DFT results

Ti2CO2 in I-4m2, at 4 GPa
functional: PBE
cell volume per atom: 12 A^3/atom

trigonal intermetallic Au<sub>2</sub>CoIn in P3m1, #156
functional: PBEsol
cell volume per atom: 17 A^3/atom

monoclinic cadmium manganese sulfide (CdMn<sub>5</sub>S<sub>6</sub>) in C2/m, #12
functional: PBE
remark: not the ground state
cell volume per atom: 18 A^3/atom

orthorhombic barium lead zirconium oxide (BaPbZr<sub>2</sub>O<sub>6</sub>) in Pmm2, #25
functional: PBEsol
cell volume per atom: 15 A^3/atom